First-principles data

cubic diamond (C), Ag at a substitutional site, charge -2, spin 1/2, about Cs symmetry, nucleus: C with 3 C at 1.47 to 1.49 Å and 1 Ag at 1.90 Å, 3.05 Å from the atom with the most spin, mean of 2 alike | HSE | smallest-magnitude principal value of the ¹³C hyperfine tensor -1.70 MHz | intermediate-magnitude principal value of the ¹³C hyperfine tensor -2.54 MHz | ¹³C hyperfine tensor eigenvalue with the largest absolute value 23.9 MHz | core polarisation term of the ¹³C isotropic HFCC -9.89 MHz
reaction SiH4* → SiH3* + H* on Si-terminated PtSi(011) (axes b < a < c) precovered with 3.8 CH3 per nm², periodic surface cell of 1.58 square nanometres | RPBE//rev-vdW-DF2 (remark: it binds differently on the clean surface) | transition-state energy relative to that on the clean surface, both referenced to the gas phase 0.26 eV
Si2N2O (space group Cmc21), Ge on Si's site, net spin 1 μB at charge -1 and 0 μB at charge -2 | r²SCAN (remark: one charge is never the lowest (negative U); it has rearranged away from the named sites; the same atoms are lower as another defect; one vibration describes it poorly; other motions may carry the capture; such barriers missed their lab check, and real ones can be far lower) | Marcus hole-capture barrier, q = -2 0.60 eV
hexagonal Ru (space group P6_3/mmc), B_i-N_i defect pair, supercell of 96 sites, d(B–N) = 2.70 Å, 2 host neighbors in common, CN(B–Ru) = 6, CN(N–Ru) = 6 | PBEsol on rescaled r2SCAN geometries (remark: not checked against measurements; may not be converged with the cell's size) | binding energy of the complex (positive if association is favoured) -0.261 eV
cubic ordered Ga0.75Al0.25P (space group P-43m), Er incorporated on the Ga sublattice, ordered compound, μ_i set to the pure elements | r2SCAN with HSE06 band edges (remark: the guest's 4f shell is frozen; not checked against measurements) | E_form (E_F at midgap) -0.28 eV | defect charge state q (E_F at midgap) 0.00 e
cubic W (space group Im-3m), random distribution of Nb on the W sublattice, N_defects/N_sites = 6.0/100 | r2SCAN on PBEsol geometries | density of states at the Fermi level 0.39 states/(eV atom)
otherwise H-covered cubic SiC(001)-2×1 (3C polytype), reaction SiH2Cl2(g) → SiHCl2* + H* (dissociative adsorption) at the two atoms of one dimer (bare Si and bare Si), 1.52 nm² simulation cell | RPBE//r2SCAN+rVV10 (remark: r2SCAN+rVV10 missed its lab check on barriers; a barrierless path may exist) | activation energy from the adsorbed state 0.24 eV | energy of the transition state above the separated reactants 0.45 eV | energy barrier of the reverse step 2.52 eV | max(E_j − E_i) over all states i and later states j of the reaction path 0.45 eV
h-BN, Si incorporated on the B sublattice next to Al incorporated on the B sublattice, charge state 0, total spin S = 1/2, near-C1 symmetry, experimental lattice constants | HSE | net unpaired spin on all aluminum atoms combined 0.00 electrons | net unpaired spin on all boron atoms combined 0.10 electrons | net unpaired spin on all nitrogen atoms combined 0.31 electrons | net unpaired spin on all silicon atoms combined 0.58 electrons
first TS of the aqueous Si(OH)2F-OSi(OH)3 + HF reaction (Si-O bond breaking, cluster model of SiO2), 6 further explicit waters, etchant at 1 mol/L, associative path; at this point: Si-F forms | B3LYP-D4/C-PCM | d(Si–O) for the bond to the leaving group 1.620 Å | imaginary frequency magnitude 180 cm^-1 | incipient Si–F bond length 2.211 Å | forming bond–leaving group bond angle 84 degrees
zinc-blende GaAs, Ga-site vacancy next to Si incorporated on the As sublattice, charge -2, C3v symmetry, local vibrational mode: the only one, 2-fold degenerate | RPBE at r2SCAN's lattice | harmonic frequency calculated in the 64-atom host supercell with one k-point 346 cm^-1
In-Ga-Zn oxide (amorphous, 3:2:1 metal atomic ratio), In atom (bonded to 6 O; 3.81 Å from the defect) at an O vacancy holding one H (charge -1; as H on metal; the missing O was bonded to 1 In, 1 Ga and 1 Zn; nearest metals Zn at 1.9 Å, Ga at 1.9 Å, In at 2.2 Å, Ga at 3.2 Å and In at 3.7 Å) | LAK on r2SCAN geometries (remark: such values missed their lab check, which had only other elements; a learned potential made the glass; metals trap two of the electrons, and in HSE06 such forms are almost never as stable as charge +1) | ¹¹⁵In quadrupolar coupling constant C_Q 264 MHz
Ti-doped tetragonal Hf0.25Zr0.75O2 (P42/nmc) with 3.12% of the cation sites substituted, σ = 0, single SQS configuration, Zr24Hf7TiO64 | r2SCAN+rVV10 | mean Born charge of titanium 5.01 e | mean Born charge of zirconium 5.43 e | mean Born charge of hafnium 5.37 e | mean Born charge of oxygen -2.70 e
hexagonal AlN (aluminum nitride) (space group P6_3mc), Al-site Ni at a c-type TSD, [0001] Burgers vector, [0001] line, energetically preferred core among those found, defect–defect distance along the line 10.0 Å | r²SCAN (remark: this method missed its lab check in Si) | defect–dislocation interaction energy at defect charge q = -1, with attraction counted as positive 2.72 eV | defect–dislocation interaction energy at defect charge q = +1, with attraction counted as positive 4.24 eV | defect–dislocation interaction energy at defect charge q = 0, with attraction counted as positive 2.61 eV
diamond cubic Si (space group Fd-3m), In on Si's site next to interstitial Ni, net spin 1 μB at charge 0 and 0 μB at charge -1, in a metastable form at charge 0 | DD-r2SCAN (remark: depends on the cell's size; such values missed their lab check) | photoluminescence linewidth at 0 K for recombination of a conduction-band electron with the defect in charge state 0 0.06 eV | emission FWHM at 0 K for hole capture in charge state -1 0.04 eV
As dangling bond (backed by two Ga and one In) with added OH near the interface of Al2O3 on In0.5Ga0.5As(110), 1.0 Å deep in In0.5Ga0.5As from interface 2, the bottom (110) face of In0.5Ga0.5As in contact with Al2O3 | r²SCAN (remark: one site in one model; the site was built around H, so may be tight; a lower structure may be missing; the passivant also bonds to other atoms; not checked against measurements) | E_bind (>0 = bound) relative to free OH•, charge -1 before and after 1.20 eV | binding energy (positive if bound) relative to a free OH radical, Fermi level at the VBM of In0.5Ga0.5As 2.24 eV | binding energy relative to an isolated OH radical (positive if bound), E_F at the middle of the In0.5Ga0.5As gap 2.15 eV | ΔE_b (positive if bound) relative to a free OH radical for E_F = E_CBM(In0.5Ga0.5As) 2.05 eV
nitrogen substituting for oxygen near the interface of amorphous HfO2 on amorphous In3GaZn2O8, 6.4 Å deep in the a-In3GaZn2O8 layer measured from interface 1, bonded to 1 Ga, 2 In and 1 Zn | TASK (remark: one site in one model; a metastable level in HSE06; the glass itself may hold the carrier; includes a wider rearrangement of the stack; the same calculation in HSE06 missed its lab check) | (+3/+2) charge transition level above the a-In3GaZn2O8 VBM 0.58 eV | (+2/+1) charge transition level above the a-In3GaZn2O8 VBM 1.44 eV | (+2/0) charge transition level above the a-In3GaZn2O8 VBM 0.74 eV | (+1/0) charge transition level above the a-In3GaZn2O8 VBM 0.04 eV